DFT results

| Crystal | Space group | Functional | Result |
|---|---|---|---|
| F6 Ir1 Y1 | R-3 | r2SCAN shifted to the HSE06 gap | refractive index at 589 nm (across c) 1.57; refractive index at 589 nm (along c) 1.59 |
| Rb2Cu2MnCl6 | C2/m | r2SCAN+U+rVV10 shifted to the HSE06 gap | refractive index at 589 nm (at 15° from c) 1.80; refractive index at 589 nm (along b) 1.83; refractive index at 589 nm (at 16° from a) 1.84 |
| Fr2 P2 S6 | Immm | r2SCAN+rVV10 shifted to the HSE06 gap | refractive index at 589 nm (along a) 2.15; refractive index at 589 nm (along b) 1.94; refractive index at 589 nm (along c) 2.14 |
| Ce2 Co1 Ra1 S5 | I4/mcm | r2SCAN shifted to the HSE06 gap | refractive index at 589 nm (across c) 2.59; refractive index at 589 nm (along c) 2.74 |
| Br2 Cs5 S4 Ta1 | Amm2 | r2SCAN+rVV10 shifted to the HSE06 gap | refractive index at 589 nm (along a) 1.89; refractive index at 589 nm (along b) 1.87; refractive index at 589 nm (along c) 1.88 |
| Bi1 Se6 Y3 | P2$_1$/m | r2SCAN+rVV10 shifted to the HSE06 gap | refractive index at 589 nm (at 30° from a) 3.34; refractive index at 589 nm (along b) 3.43; refractive index at 589 nm (at 11° from c) 3.45 |
| Ca1 Cl6 Mg1 Mn1 | P4$_2$nm | r2SCAN+U shifted to the HSE06 gap | refractive index at 589 nm (across c) 1.74; refractive index at 589 nm (along c) 1.76 |
| Cl6 Cr1 Cs1 Tl1 | P312 | r2SCAN+U+rVV10 shifted to the HSE06 gap | refractive index at 589 nm (across c) 2.02; refractive index at 589 nm (along c) 1.85 |
| CsGdNiO3 | Cmcm | r2SCAN+U shifted to the HSE06 gap | refractive index at 589 nm (along a) 1.95; refractive index at 589 nm (along b) 1.84; refractive index at 589 nm (along c) 1.96 |
| PbLaInCl6 | P-31c | r2SCAN+rVV10 shifted to the HSE06 gap | refractive index at 589 nm (across c) 1.95; refractive index at 589 nm (along c) 1.89 |
| PdSBr2 | P-1 | r2SCAN+rVV10 shifted to the HSE06 gap | refractive index at 589 nm (at 25° from a) 2.66; refractive index at 589 nm (at 36° from b) 2.99; refractive index at 589 nm (at 28° from c) 3.40 |
| In1 O6 Te1 Y1 | P-31c | r2SCAN shifted to the HSE06 gap | refractive index at 589 nm (across c) 1.91; refractive index at 589 nm (along c) 1.86 |